Computed values

Within DFT (PBEsol), Ba₂TiMnO₆ (P4/mmm) (remark: not the ground state) is found to have a largest local magnetic moment (spin contribution) of 2.646 Bohr magnetons.